DFT results

Compound & Case & Functional & Number of aluminum vacancies remaining & Number of oxygen vacancies remaining & Number of displaced atoms remaining (interstitial, off-site or antisite) & N_repl (same-species replacements) & Distance between the initial and final positions of the primary knock-on atom (PKA) [Å] \\
\hline
Al2 O3 & O primary knock-on atom (PKA), structure: corundum, PKA coordination: 4 Al, cell: 190 atoms, temperature: 0 K, recoil angle to [0001]: ~3°, angle from head-on to a bonded neighbor: 49°, impact parameter: 0.3 Å (O atom 4.3 Å ahead), recoil energy: 35.7 eV, one trajectory & r2SCAN molecular dynamics & 0.00 & 1 & 2 & 0.00 & 3.9 \\